{"compound": "Pb2Se3", "space_group": "R-3c", "system": "+0.5% (0001) biaxial strain", "method": "hybrid DFT (HSE06)", "DOS near EF (about ±0.2 eV) [states/eV per atom]": 0.648}
{"compound": "Y2WMoSi2C", "space_group": "Cm", "method": "DFT (r2SCAN)", "DOS near EF (about ±0.2 eV) [states/eV per atom]": 0.240}
{"compound": "Mn2Mo3Pt2Ni3", "space_group": "P4/mmm", "method": "PBEsol+SOC", "DOS near EF (about ±0.2 eV) [states/eV per atom]": 0.877, "maximum site-projected spin moment [μ_B]": 3.241, "maximum absolute local orbital moment [μ_B]": 0.021}
{"compound": "Sc4SnAsTe2", "space_group": "P2/m", "system": "on the lattice of Sc4GeAsTe2", "method": "DFT (r2SCAN)", "DOS near EF (about ±0.2 eV) [states/eV per atom]": 0.331, "VRH shear modulus G [GPa]": 48.92, "Young's modulus (Voigt–Reuss–Hill average) [GPa]": 123.3, "Poisson's ratio νH in the Hill approximation": 0.261, "isotropic aggregate VP [km/s]": 5.174, "aggregate shear-wave velocity VS [km/s]": 2.945}